Calculated properties

crystal & functional & near-Fermi-level density of states (DOS, window half-width ≈ 0.2 eV) [states/eV per atom] & average band velocity magnitude at EF [10⁵ m/s] \\
\hline
rock-salt TaC & TPSS & 0.309 & 9.714 \\